Computed values

| formula | system | theory | remark | result |
|---|---|---|---|---|
| 2H-aluminum nitride | Ru_Al, charge -2, spin 3/2, about C3v symmetry, nucleus: Ru with 4 N at 2.16 to 2.21 Å, part of the defect and with the most spin | hybrid DFT (HSE06) | not checked against measurements | quadrupole coupling eQVzz/h of ¹⁰¹Ru 10.2 MHz; field-gradient asymmetry η 0.00 |
| tetragonal strontium titanate | Ru_Ti, charge -1, spin 1/2, about C4h symmetry, nucleus: Ru with 6 O at 1.99 to 2.03 Å, part of the defect and with the most spin | DD-PBE0 on HSE06 geometries | not checked against measurements; some of the distortion may be the host's own | quadrupole coupling eQVzz/h of ¹⁰¹Ru -162 MHz |
| wurtzite gallium nitride | Ru_Ga, charge 0, spin 1/2, about Cs symmetry, nucleus: Ru with 4 N at 2.00 to 2.04 Å, part of the defect and with the most spin | DD-PBE0 on HSE06 geometries | not checked against measurements | quadrupole coupling eQVzz/h of ¹⁰¹Ru -165 MHz |